Calculated properties

DFT-PBEsol gives trigonal RhCu<sub>2</sub>Al<sub>3</sub> (space group P-3m1, No. 164) an average DOS within approximately ±0.2 eV of the Fermi level of 0.227 states/eV per atom, a VRH shear modulus G of 64.88 GPa, a VRH Young's modulus of 171.4 GPa, an elastic modulus C<sub>11</sub> of 277.4 GPa, an elastic modulus C<sub>12</sub> of 120.1 GPa and an elastic modulus C<sub>13</sub> of 82.28 GPa.
PBEsol+SOC gives rhombohedral YCoF<sub>6</sub> (space group R-3, No. 148) (remark: doubtful: the average over energy may be far from the value at the Fermi level itself, and can even change the other way) an average DOS within approximately ±0.2 eV of the Fermi level of 0.856 states/eV per atom.
DFT-HSE06 predicts that tetragonal HgRuBa2N (space group P4/mmm, tetragonal) has an average DOS within approximately ±0.2 eV of the Fermi level of 0.486 states/eV per atom, a VRH shear modulus G of 30.08 GPa, a VRH Young's modulus of 77.31 GPa, an elastic modulus C<sub>11</sub> of 94.74 GPa, an elastic modulus C<sub>12</sub> of 16.00 GPa and an elastic modulus C<sub>13</sub> of 27.33 GPa.
DFT-r2SCAN gives orthorhombic CaYAu<sub>2</sub>Ga<sub>4</sub> (space group Amm2, No. 38) an average DOS within approximately ±0.2 eV of the Fermi level of 0.221 states/eV per atom.